First-principles data

one Al adatom on strained Cu(110) (εxx = εyy = +3%) | transition-state theory on r2SCAN+rVV10 (remark: not checked against measurements; the adatom is metastable, as it's lower once it enters or rearranges the surface) | rate per path of hopping in the easiest direction (25 °C): 5.8e+09 s⁻¹ | rate per path of hopping in the easiest direction (100 °C): 2.1e+10 s⁻¹ | rate per path of hopping in the easiest direction (250 °C): 8.8e+10 s⁻¹
one Co adatom on strained Al(111) (εxx = εyy = +3%) | transition-state theory on r2SCAN+rVV10 (remark: not checked against measurements; the adatom is metastable, as it's lower once it enters or rearranges the surface; it's partly embedded in the top layer; the prefactor is assumed, and may be tenfold off) | rate per path of hopping in the easiest direction (25 °C): 3.4e+07 s⁻¹ | rate per path of hopping in the easiest direction (100 °C): 4.9e+08 s⁻¹ | rate per path of hopping in the easiest direction (250 °C): 1.1e+10 s⁻¹ | rate per path of hopping in the easiest direction (400 °C): 6.6e+10 s⁻¹
adsorbed Zn monomer on the clean (001) surface of beta-Mo₂N | transition-state theory on RPBE with rev-vdW-DF2's prefactor (remark: the same calculation in r2SCAN+rVV10 missed its lab check on barriers) | rate per path of hopping in the easiest direction (25 °C): 570000 s⁻¹ | rate per path of hopping in the easiest direction (100 °C): 1.9e+07 s⁻¹ | rate per path of hopping in the easiest direction (250 °C): 1e+09 s⁻¹ | rate per path of hopping in the easiest direction (400 °C): 9.7e+09 s⁻¹
Pd_1 on Ru(0001) | transition-state theory on PBEsol with r2SCAN+rVV10's prefactor (remark: the same calculation in r2SCAN+rVV10 missed its lab check on barriers) | rate per path of hopping in the easiest direction (25 °C): 3.3e+09 s⁻¹ | rate per path of hopping in the easiest direction (100 °C): 1.2e+10 s⁻¹ | rate per path of hopping in the easiest direction (250 °C): 5.1e+10 s⁻¹
Sn_1 on Mo(100) | transition-state theory on RPBE with PBEsol's prefactor (remark: the same calculation in r2SCAN+rVV10 missed its lab check on barriers) | rate per path of hopping in the easiest direction (25 °C): 1.3e-08 s⁻¹ | rate per path of hopping in the easiest direction (100 °C): 0.00016 s⁻¹ | rate per path of hopping in the easiest direction (250 °C): 7.2 s⁻¹ | rate per path of hopping in the easiest direction (400 °C): 2700 s⁻¹
Zr_1 on Rh(100) | transition-state theory on r2SCAN+rVV10 (remark: this method missed its lab check on barriers; the program warned about an electronic state) | rate per path of hopping in the easiest direction (25 °C): 0.16 s⁻¹ | rate per path of hopping in the easiest direction (100 °C): 68 s⁻¹ | rate per path of hopping in the easiest direction (250 °C): 68000 s⁻¹ | rate per path of hopping in the easiest direction (400 °C): 3.1e+06 s⁻¹